{"compound": "Mg3Hf on amorphous Al2O3", "method": "DFT-r2SCAN", "remark": "a learned potential made the glass; this method failed a lab check: effective work function on HfO₂", "Φ_m,eff [eV]": 3.41}
{"compound": "Os3Hf on amorphous Al2O3", "method": "DFT-r2SCAN", "remark": "a learned potential made the glass; this method failed a lab check: effective work function on HfO₂", "Φ_m,eff [eV]": 4.01}
{"compound": "Nb₃Pt/amorphous HfO₂", "method": "DFT-r2SCAN", "remark": "a learned potential made the glass; this method failed a lab check: effective work function on HfO₂", "Φ_m,eff [eV]": 3.81}
{"compound": "W₃Mn/amorphous Al₂O₃", "method": "DFT-r2SCAN", "remark": "a learned potential made the glass; this method failed a lab check: effective work function on HfO₂", "Φ_m,eff [eV]": 4.04}